- SrCa2Cu3O6 [C2/m]: rev-vdW-DF2 (remark: doubtful: it includes the strain energy of another functional's geometry) energy of mixing from SrCuO2 and CaCuO2 in the P4/mmm structure 9.197 meV/atom